DFT results

When an In atom (bonded to 5 O; 3.70 Å from the defect) at an O vacancy (charge +2; the missing O was bonded to 3 In; nearest metals In at 2.3 Å, In at 2.4 Å, In at 2.4 Å, In at 3.2 Å and In at 3.5 Å) in amorphous indium-zinc oxide (5:1 In:Zn) is calculated with r2SCAN (remark: such values missed their lab check, which had only other elements; a learned potential made the glass), the C_Q(¹¹⁵In) is 205 MHz and the EFG tensor asymmetry is 0.29.
We ran PBEsol on HSE06 geometries on As on Si's site next to Cl on C's site in 4H-SiC [P63mc] (4H polytype, charge -1, spin 1/2, on the hexagonal site of C and the hexagonal site of Si, about C1 symmetry, nucleus: Si with 4 C at 1.88 to 1.89 Å, 2.66 Å from the atom with the most spin) and found that its ∫(ρ↑ − ρ↓) dV over the atom's Voronoi cell is 0.053 electrons.
When an O atom (bonded to 1 In and 2 Ga; 3.08 Å from the defect) at an O vacancy (charge 0; the missing O was bonded to 2 In and 2 Ga; nearest metals Ga at 1.3 Å, In at 1.9 Å, In at 2.2 Å, Ga at 2.6 Å and Ga at 3.6 Å) in amorphous indium-gallium oxide (1:1 In:Ga) is calculated with HSE06 on r2SCAN geometries (remark: such values missed their lab check; a learned potential made the glass), the C_Q(¹⁷O) is 6.44 MHz.
When an ordered monolayer of the thiol C12H26S (R-SH → RS* + ½ H2, R = dodecyl) on bare Ru(10-10) surface is calculated with rev-vdW-DF2 (remark: not checked against measurements; a small difference, which magnifies errors), the energy change per molecule added on taking the packing density from 3.49 to 4.36 per nm² (negative if energy is released) is -3.6 eV.
When the reaction Ti(CH3)2Cp2* → Ti(CH2)(CH3)Cp2* + H* on Si-terminated C54-TiSi2(111) precovered with 3.9 N(CH3)2 per nm² (simulation cell of 1.82 nm² in the surface plane) is calculated with rev-vdW-DF2 (remark: this method missed its lab check on clean surfaces' barriers; the barrier may be too high, as the path starts above the reactants' lowest state; the layer rearranges into a higher form than its reference, and a lower one may exist; the search may have missed a lower arrangement of the layer; only an estimate, as no saddle converged), the E_a from the adsorbed reactant is 2.18 eV, the E_TS relative to the gas-phase reactant is 1.63 eV and the TS energy shift, covered minus clean surface, gas-referenced is 1.82 eV.
When the Al-C pair (Al_{Zr}–C_{O}) in m-zirconia (charge +2, spin 1/2, on the O site with 3 Zr at a mean 2.09 Å, about C1 symmetry, nucleus: Zr with 7 O at 2.08 to 2.30 Å, 3.21 Å from the atom with the most spin) is calculated with DD-PBE0 on HSE06 geometries (remark: the isotropic part lacks core polarization), the ⁹¹Zr anisotropic hyperfine coupling constant b (A∥ = a + 2b) is -2.51 MHz.
When the band of the symmetric Hf-O stretch of OH bonded to two Hf (mixed with the Hf-O stretch of OH bonded to Hf; one mode per cell) at the reacting site before the step O-H* + MoO2Cl2 → O-MoO2Cl* + HCl on a-HfO2 terminated by OH at an areal density of 6.7 nm⁻² (lateral cell size 1.2 nm²) is calculated with rev-vdW-DF2 (remark: not checked against measurements; one small patch, and a learned potential made the glass; less sure, as it couples to atoms that were held), the IR band intensity per simulation cell (electric field along the surface normal) is 21 km/mol.
We ran HSE06 on Cl on O's site in amorphous In-Zn oxide (In:Zn = 2:1) (remark: a learned potential made the glass; not checked against measurements; the sites that gave a value needn't be typical) and found that its intersite standard deviation of the energy change on filling the oxygen vacancy (per ½Cl2 consumed, vacant site charge 0, filled site charge +1, ε_F at the CBM) is 0.27 eV.
We ran rev-vdW-DF2//r2SCAN+rVV10 on the ligand transfer F* + SiCl4 → Cl* + SiFCl3, which hands Cl to the added Ga atom (originally bonded to 6 F) on GaF3(01-12) with an extra GaF3 formula unit (lateral cell area of 2.01 nm²) (remark: r2SCAN+rVV10 missed its lab check on barriers; the barrier may be largely the molecule's release from another site) and found that its activation energy from the adsorbed state is 0.68 eV, its TS energy relative to separated reactants is 0.16 eV and its reverse barrier from the adsorbed products is 0.29 eV.
We ran PBEsol on interstitial Cu at the (10-11) twin boundary in WC-type TaN (one solute atom per 0.90 nm²) (remark: not checked against measurements) and found that its Rice-Wang ΔW_sep per solute, most favorable free-surface site on either side of the fracture (< 0 embrittling) is -4.21 eV.
When W on Ga's site near the interface of amorphous SiO2 on β-Ga2O3(-201) (β-Ga2O3, d = 2.6 Å from interface 1) is calculated with HISS (remark: one site in one model; shallow levels aren't counted), the equilibrium charge state for E_F at E_V of β-Ga2O3 is 3 e and the lowest-formation-energy charge state, E_F at CBM of β-Ga2O3 is 0.00 e.
We ran HSE06 on r2SCAN+rVV10 geometries on Mg and Ge co-doped wurtzite AlN (12.5% and 12.5% of cation sites, respectively) (stress-free, Al36Mg6Ge6N48 SQS supercell, one configuration) (remark: this method missed its lab check) and found that its computed bandgap energy (counting any defect levels) is 3.71 eV.
When the B-vacancy pair (B_{N}–V_{N}) in hexagonal boron nitride (at the measured lattice, charge 0, spin 1/2, about Cs symmetry, nucleus: B with 3 B at 1.58 to 1.63 Å, part of the defect and with the most spin) is calculated with r2SCAN on HSE06 geometries (remark: in a test radical the isotropic part was over 25% off the all-electron value), the isotropic ¹¹B hyperfine coupling constant is 15.9 MHz and the ¹¹B anisotropic hyperfine constant b (A∥ = a + 2b) is 21.9 MHz.
When an O atom (bonded to 2 In, 1 Ga and 1 Zn; to 2 In and 1 Zn without the defect; 2.47 Å from the defect) at an O vacancy with one H 2.8 Å away (charge -1; as H on metal; the missing O was bonded to 3 In; the metals nearest to the vacant site are In at 1.6 Å, In at 1.8 Å, In at 2.3 Å, In at 3.2 Å and Ga at 3.6 Å) in amorphous indium gallium zinc oxide with an atomic ratio of In:Ga:Zn = 3:1:1 is calculated with LAK on r2SCAN geometries (remark: such values missed their lab check; a learned potential made the glass; it may ionize in a larger cell; metals trap two of the electrons, and in HSE06 such forms are almost never as stable as charge +1), the C_Q(¹⁷O) is -2.58 MHz.
When vacant O site near the boundary between non-crystalline SiO2 and non-crystalline InGaZnO4 (0.8 Å into the amorphous InGaZnO4 from interface 1, total charge +2, reaction: among the atoms of H in the O vacancy + H on a nearby anion, a step that breaks Zn-O, Zn-O, O-H and Si-H and forms Ga-O, Zn-O, Zn-O, O-H and Si-H) is calculated with r2SCAN + transition-state theory with a kT/h prefactor (remark: one path at one site in one model; a more direct path may be much lower; an end point may not be fully relaxed; only one step of a longer route, starting from an intermediate; not checked against measurements), the log10 k_−1 (k_−1 in s⁻¹, reverse step, ZPE-corrected) at 125 °C is 4.0 and the log10 k_−1 (k_−1 in s⁻¹, reverse step, ZPE-corrected) at 400 °C is 7.8.
When the reaction W-O + HF → W-F + H-O of one molecule with one W-O bond in amorphous phase of WO3 (transition state for attack on a representative 1.93 Å W–O bond, attacked W coordinated by 6 O, leaving O by 2 W at 109° to that bond) is calculated with r2SCAN+rVV10 (remark: a learned potential made the glass; its cells are open ones, with large voids; the attacked bond doesn't fully break), the ν_imag (rest of the glass frozen) is 392 cm⁻¹, the r(W_attacked–O_leaving) is 2.07 Å, the separation between the W under attack and the incoming molecule's F is 2.25 Å, the separation between the incoming molecule's F and the transferred H is 1.08 Å and the distance between the leaving-group oxygen and the transferring hydrogen is 1.28 Å.
We ran rev-vdW-DF2//r2SCAN+rVV10 on the reaction O-H* + Sn(OMe)4 → O-Sn(OMe)3* + MeOH (first ligand exchange) on amorphous InGaZnO4 with 6.9 OH per nm² (1.16 nm² cell) (remark: r2SCAN+rVV10 missed its lab check on barriers; one patch of a glass that a learned potential made) and found that its activation energy from the adsorbed state is 0.45 eV, its E_TS relative to the separated reactants is -2.14 eV, its reverse barrier from the adsorbed products is 0.24 eV and its overall energy barrier including desorption (largest rise from any state to a subsequent one) is 1.05 eV.
When one impact of a neutral 50 eV Ar atom on clean Cu(111) surface (θ_i = 55° from the normal, impact parameters b_1 = 1.26 Å and b_2 = 0.38 Å (both top-layer Cu), T_s = 0 K, depth = 0 at the topmost host atom, negative above) is calculated with r2SCAN molecular dynamics (remark: one trajectory, not a mean), the kinetic energy of the impinging particle at a simulation time of 0.8 fs is 50.03 eV, the kinetic energy of the impinging particle at a simulation time of 5 fs is 49.99 eV, the kinetic energy of the impinging particle at a simulation time of 9.2 fs is 49.93 eV, the kinetic energy of the impinging particle at a simulation time of 13.4 fs is 49.77 eV, the kinetic energy of the impinging particle at a simulation time of 17.6 fs is 49.41 eV and the kinetic energy of the impinging particle at a simulation time of 21.8 fs is 48.50 eV.
We ran RPBE//rev-vdW-DF2 on the SiH3Cl adsorbate on the Si termination of Mo3Si(110) with an existing PF3 adlayer (3.7 PF3 nm⁻²) (simulation cell of 1.35 nm² in the surface plane) (remark: the same calculation in rev-vdW-DF2 missed its lab check on clean surfaces; the layer rearranges into a higher form than its reference, and a lower one may exist) and found that its E_ads (negative if bound) is 0.19 eV and its shift in adsorption energy vs. the clean surface (positive if weaker) is 1.09 eV.
We ran r2SCAN on an O atom (bonded to 4 In at 2.12 to 2.28 Å) in amorphous indium gallium zinc oxide with an atomic ratio of In:Ga:Zn = 4:1:1 (defect-free, melt-quenched sample 7) (remark: such values missed their lab check; a learned potential made the glass) and found that its C_Q(¹⁷O) is 1.95 MHz and its EFG tensor asymmetry is 0.66.
We ran HSE06 on a substitutional Ru impurity at the Ge site in argutite (germanium dioxide) (charge +1, spin 3/2, about D2h symmetry, nucleus: Ru with 6 O at 1.91 to 1.94 Å, part of the defect and with the most spin) (remark: transition-metal guests' couplings missed their lab check; the orbital term is left out, and may be large) and found that its ¹⁰¹Ru A-tensor principal component (smallest in magnitude) is 60.7 MHz, its intermediate-magnitude principal value of the ¹⁰¹Ru hyperfine tensor is 65.9 MHz, its ¹⁰¹Ru A-tensor eigenvalue with the largest absolute value is 66.8 MHz and its core-polarisation contribution to the isotropic ¹⁰¹Ru hyperfine constant is 20.6 MHz.
When Si2H6/r-TiO2(110) (clean) (non-dissociative adsorption, θ = 0.87 nm⁻²) is calculated with r2SCAN+rVV10 (remark: at best metastable, as a reacted form is lower in r2SCAN+rVV10), the energy cost of deforming the surface to its adsorbed geometry is 0.04 eV, the molecular deformation energy on adsorption is 0.03 eV, the interaction energy of the deformed adsorbate and surface is -0.74 eV and the change in nonlocal dispersion energy on adsorption is -0.31 eV.
When monoclinic (P21/c) ZrO2 with La on 6.25% of the cation sites and Cl on 3.12% of the anion sites (stress-free, one quasi-random Zr30La2O62Cl2 cell) is calculated with LDA (remark: not checked against measurements), the average ion-clamped dielectric constant ε_∞ is 5.38.
When an O atom (neighbours Ga at 1.85 Å (which has 4 O), Zn at 1.95 Å (4 O), In at 2.16 Å (5 O)) in amorphous In-Ga-Zn oxide (In:Ga:Zn = 3:2:1) (defect-free, quenched sample 1, 1 eV broadening, energy scale calibrated to ZnO's measured peak) is calculated with r2SCAN with half a core hole (remark: not checked against measurements; a learned potential made the glass), the oxygen K-edge photoabsorption cross section at peak 1 of 3 is 0.99 Mb, the peak absorption cross section at the oxygen K edge (2nd peak out of 3) is 0.87 Mb and the O K-edge XANES peak cross-section (peak 3 of 3) is 0.50 Mb.
When substitutional Rh on the Nb site at the 1/2⟨111⟩ edge dislocation in cubic niobium (Nb) [Im-3m, cubic] (1/2⟨111⟩(110) slip system, dislocation line along ⟨112⟩, one defect every 8.0 Å along the dislocation) is calculated with r2SCAN on PBEsol geometries (remark: this method missed its lab check in other metals), the segregation energy to the dislocation, sign chosen so that positive means attraction is 0.18 eV.
When near-interface N_O in an a-Al2O3/a-In3GaZn2O8 stack (distance to interface 1 = 5.3 Å, in a-Al2O3, Al coordination number 4) is calculated with HISS (remark: one site in one model; the same calculation in HSE06 missed its lab check), the E(+1/0) − E_V, with E_V of amorphous In3GaZn2O8 is 1.90 eV and the E(0/-1) − E_V, with E_V of amorphous In3GaZn2O8 is 2.60 eV.
We ran r2SCAN on HSE06 geometries on the Ge-N pair (Ge_{C}–N_{C}) in diamond (carbon) (charge 0, spin 1/2, about Cs symmetry, nucleus: C with 4 C at 1.53 to 1.55 Å, 2.35 Å from the atom with the most spin) (remark: in a test radical the isotropic part was over 25% off the all-electron value) and found that its isotropic ¹³C hyperfine coupling constant is 24.3 MHz and its b(¹³C) (where A∥ = a + 2b) is 1.97 MHz.
When the reduction [WO2F3(H2O)]⁻ + H⁺ + e⁻ = [WOF3(OH)(H2O)]⁻ in aqueous solution is calculated with r2SCAN-D4/SMD//B3LYP-D4 with no outer waters (remark: the same calculation in ωB97M-V/SMD missed its lab check; the method's mean absolute error on like measurements is 0.26 V), the E° vs SHE is -0.82 V.
We ran ωB97M-V/SMD//B3LYP-D4 on the aqueous cleavage of the Si-O bond of Si(OH)3-OSi(CH3)3 (a cluster model of a silylated oxide or low-k film) by HF2⁻ (3 further explicit waters, etchant at 1 mol/L, associative path) (remark: this method missed its lab check) and found that its gas-phase ΔE_el part of the activation Gibbs energy at 25 °C is -20.2 kJ mol⁻¹, its implicit-solvent correction to the activation free energy at 25 °C is 39.6 kJ mol⁻¹, its ΔZPE‡ at 25 °C is 11.2 kJ mol⁻¹, its thermal enthalpy term in the activation free energy at 25 °C is 2.1 kJ mol⁻¹ and its entropic contribution (−TΔS‡) to the Gibbs free energy of activation at 25 °C is 50.8 kJ mol⁻¹.
When the band of the Si-N stretch of N bonded to two C and Si (mixed with the N-C stretch of CH3 bonded to N; N-C stretch of CH2 bonded to C and N; one mode per cell) at the reacting site after the step Si-H* + Hf(NEtMe)4 → Si-NEtMe* + HfH(NEtMe)3 on H-terminated Si(100)-(2×1) (one H per dimer atom) (lateral cell size 1.2 nm²) is calculated with r2SCAN+rVV10 (remark: not checked against measurements; the product may have lower forms), the IR band intensity per simulation cell (electric field along the surface normal) is 6.0 km/mol.
We ran PBEsol on r2SCAN geometries on one impact of a neutral 25 eV O atom on MoS2 in the monolayer limit (normal incidence, impact parameters 1.44 Å and 1.89 Å to two topmost S atoms, T = 0 K, at maximum force on the projectile) (remark: not checked against measurements; one trajectory, not a mean) and found that its E_pot relative to the resting slab plus the isolated projectile is 3.00 eV.
When a Zn atom (bonded to 5 O at 1.96 to 2.47 Å) in amorphous indium gallium zinc oxide with an atomic ratio of In:Ga:Zn = 2:3:1 (defect-free, melt-quenched sample 8) is calculated with r2SCAN (remark: such values missed their lab check; a learned potential made the glass), the zinc-67 quadrupolar coupling C_Q is -6.0 MHz and the EFG tensor asymmetry is 0.77.